DFT results

* Ru2Al3 (I4/mmm), Be impurity, element-rich limits at μi = μi(pure element) or where a vacancy formation energy reaches zero, other compounds neglected: r2SCAN (remark: this method missed its lab check) Q (V_Ru mechanism, equilibrium, Ru-rich, from the most stable site) 7.78 eV, Q (V_Al mechanism, equilibrium, Ru-rich, from the most stable site) 2.95 eV, Q (V_Ru mechanism, equilibrium, Al-rich, from the most stable site) 3.59 eV, Q (V_Al mechanism, equilibrium, Al-rich, from the most stable site) 5.14 eV
* RuSi (Pm-3m), Hf impurity, element-rich limits at μi = μi(pure element) or where a vacancy formation energy reaches zero, other compounds neglected: r2SCAN (remark: this method missed its lab check; may not be converged with the cell's size; this route is in doubt) Q (V_Ru mechanism, equilibrium, Ru-rich, from the most stable site) 6.10 eV, Q (V_Ru mechanism, equilibrium, Si-rich, from the most stable site) 5.29 eV